DFT results

crystal; case; theory; TS distance between the Bi and As atoms that become bonded [Å]; TS distance between the C and In atoms that become bonded [Å]; R(Bi-C) in the transition-state geometry, bond broken [Å]; νi(TS), lower bound [cm-1]
unpassivated clean InAs(110) surface; "reaction Bi(CH3)3(g) → Bi(CH3)2* + CH3* (dissociative adsorption; Bi(CH3)2 goes to the As atom and CH3 to the In atom) at two bonded surface atoms (bare In and bare As), 1.57 nm² cell"; r²SCAN+rVV10; 3.16; 2.29; 3.02; 142